DFT results

- CaBaTi2O6 (P4mm): PBEsol (remark: doubtful) direction-averaged hole mass m_h (harmonic mean) 1.429 m_0
- Co5Pt4 (I4/mmm): r²SCAN cell volume per atom 13.0 A^3/atom
- Hf4PbC2Se (P-6m2): r²SCAN ΔH_f -1.04 eV atom⁻¹
- KScRu2O6 (P4/mmm), external pressure of 12 GPa: PBEsol DOS near E_F (about ±0.2 eV) 0.572 states/eV per atom
- ordered Zr0.5Ti1.5CSe (P3m1): MS-PBEl cell volume per atom 14.2 A^3/atom
- VGaS2 (R-3m): HSE06 calculated bandgap 0.00 eV
- ordered Mg0.25Hg0.75Se0.5Te0.5 (Cmm2): r²SCAN ρ 6.786 g/cc, average nearest-neighbour interatomic distance 2.685 Å, a-axis lattice constant 8.973 Å, unit-cell parameter b 8.984 Å, length of lattice vector c 6.309 Å, avg. NN distance at the Hg site (4 neighbors) 2.768 Å
- Ba2InTe4 (P21/m), (001) plane strained biaxially by +3%: r²SCAN a-axis lattice constant 8.622 Å, unit-cell parameter b 7.040 Å, length of lattice vector c 9.743 Å, ρ 5.303 g/cc, average nearest-neighbour interatomic distance 3.010 Å, shortest bond length from Ba to its first coordination sphere 3.558 Å
- HF (Fm-3m), at 1.5 GPa: HSE12 onset of the high-absorption region (α ≥ 10/μm) 6.369 eV, reflectivity R(λ = 589 nm) 8.231 %, n at 589 nm 1.805, extinction coefficient κ (λ = 589 nm) 0.000, n at 193 nm 2.138, extinction coefficient κ (λ = 193 nm) 0.158
- Ta4Ti3 (P6/mmm): TPSS DOS near E_F (about ±0.2 eV) 1.707 states/eV per atom
- ordered In0.8Ga0.2Sb0.4As0.6 (Cm): r²SCAN cell volume per atom 29.8 A^3/atom
- Mg2CdI6 (C2/m): r2SCAN+D3(BJ) conduction-band effective mass 0.77 m_0